DFT results

According to r2SCAN+rVV10, monoclinic Ni4 P3 Ti2 (Pm) has a V/N of 11.9 Å3/atom. According to r2SCAN+rVV10, rhombohedral Fe1 In2 S1 Se3 (R-3m) has a V/N of 23.6 Å3/atom. According to r2SCAN, orthorhombic C1 Pt4 Ta3 (Cmcm) has a V/N of 14.9 Å3/atom. According to r2SCAN, monoclinic Al1 In1 O5 Sr2 (P2$_1$/m) has a V/N of 14.0 Å3/atom.